Computed values

* BiGaO₅C in Pnma: r²SCAN+rVV10 density 6.77 g/cm³, cohesive energy 5.13 eV/atom
* Be₂SiON₂ in I4̄m2: AFQMC on cohesion (with the RPA's size correction) cohesive energy by AFQMC 5.95 eV per atom, share of the cohesive energy that comes from correlation 30 %